DFT results

## CsAcO2 (R3m)
GGA-PBEsol results
calculated band gap E$_{g}$: 2.88 eV